Calculated properties

r2SCAN predicts that TaN (space group P-6m2) (structure type WC, tensile axis ∥ [0001], other σij = 0) has a Young's modulus (at small strain) of 812 GPa. r2SCAN predicts that BN (space group F-43m) (tensile loading in the [110] direction, uniaxial stress state) has a Young's modulus (at small strain) of 925 GPa. r2SCAN predicts that Si (space group Fd-3m) (tensile loading in the [210] direction, uniaxial stress state) has a Young's modulus (at small strain) of 158 GPa. r2SCAN predicts that Ir (space group Fm-3m) (tensile loading in the [211] direction, uniaxial stress state) has a Young's modulus (at small strain) of 614 GPa. r2SCAN gives LiTaO3 (space group R3c) (LiNbO3-type structure, in compression along [2-1-10], other stresses relaxed) a Young's modulus (at small strain) of 216 GPa. r2SCAN predicts that Ru (space group Fm-3m) (tensile loading in the [100] direction, uniaxial stress state) has a Young's modulus (at small strain) of 340 GPa. r2SCAN gives SiC (space group P63mc) (4H structure, compressive strain applied along [0001], other strain components free to relax) a Young's modulus (at small strain) of 570 GPa. r2SCAN gives LiNbO3 (space group R3c) (LiNbO3-type structure, in tension along [10-10], other stresses relaxed) a Young's modulus (at small strain) of 176 GPa. r2SCAN predicts that Al (space group Fm-3m) (in tension along [211], other stresses relaxed) has a Young's modulus (at small strain) of 117 GPa. r2SCAN gives Cu (space group Fm-3m) (under uniaxial compression along [100], all other stress components relaxed) a Young's modulus (at small strain) of 83 GPa. r2SCAN gives AlAs (space group F-43m) (tensile loading in the [110] direction, uniaxial stress state) a Young's modulus (at small strain) of 118 GPa. r2SCAN gives GaAs (space group F-43m) (under uniaxial compression along [110], all other stress components relaxed) a Young's modulus (at small strain) of 121 GPa. r2SCAN predicts that TiSi2 (space group Fddd) (C54 structure, axes b < a < c, in compression along [010], other stresses relaxed) has a Young's modulus (at small strain) of 322 GPa. r2SCAN gives Si3N4 (space group P63/m) (β-Si3N4 type, under purely uniaxial compressive stress along [0001]) a Young's modulus (at small strain) of 534 GPa. r2SCAN+rVV10 gives C (space group P63/mmc) (layered graphitic form, fully relaxed tensile deformation in the [2-1-10] direction) a Young's modulus (at small strain) of 1077 GPa. r2SCAN predicts that Nb (space group Im-3m) (tensile loading in the [100] direction, uniaxial stress state) has a Young's modulus (at small strain) of 162 GPa. r2SCAN predicts that CdTe (space group F-43m) (tensile loading in the [110] direction, uniaxial stress state) has a Young's modulus (at small strain) of 40 GPa. r2SCAN gives Ta (space group Im-3m) (tensile loading in the [221] direction, uniaxial stress state) a Young's modulus (at small strain) of 189 GPa. r2SCAN predicts that CeO2 (space group Fm-3m) (C1 (fluorite) structure, fully relaxed tensile deformation in the [111] direction) has a Young's modulus (at small strain) of 150 GPa. r2SCAN predicts that Pt2Si (space group I4/mmm) (tensile loading in the [110] direction, uniaxial stress state) has a Young's modulus (at small strain) of 339 GPa. r2SCAN predicts that Al3Sc (space group Pm-3m) (L1_2 phase, under uniaxial tensile stress along [111]) has a Young's modulus (at small strain) of 200 GPa.